First-principles data

Within ωB97M-V//ωB97X-D3(BJ), the gas-phase ion-pair formation e⁻ + HfCp(OH)2 → Hf(OH)2⁺ + Cp⁻ + e⁻ (remark: not checked against measurements) is found to have a thermochemical threshold energy at 0 K of 9.02 eV.